Computed values

Within a mean-field microkinetic model on r2SCAN+rVV10//rev-vdW-DF2 (worse than guessing on published processes), three-reactant thermal ALD of ruthenium on the Ru(0001) facet, with a RuH2(PF3)4 dose, then a NH3 dose, then a H2 dose (doses: 10 Pa for 2 s then 100 Pa for 10 s then 100 Pa for 10 s, with 5 s purges) (remark: this model missed its lab check; unlimited, CVD-like growth from an endless supply of gas) is found to have a net Ru gain per ALD cycle at a substrate temperature of 100 °C of 0.29 atoms/nm² and a net Ru gain per ALD cycle at a substrate temperature of 200 °C of 0.31 atoms/nm².